DFT results

formula & case & functional & remark & C_Q (e²qQ/h) of ¹⁷O [MHz] & asymmetry parameter η of the electric field gradient tensor \\
\hline
low-density a-InGaZnO$_{4}$ model with ρ = 5.53 g·cm⁻³ & O atom (bonded to 4 In; 3.26 Å from the defect) at an O vacancy (charge 0; the missing O was bonded to 4 In; nearest metals In at 2.0 Å, In at 2.1 Å, In at 2.5 Å, In at 2.5 Å and Ga at 3.5 Å) & DFT-r2SCAN & such values missed their lab check; a learned potential made the glass & -2.79 & 0.88 \\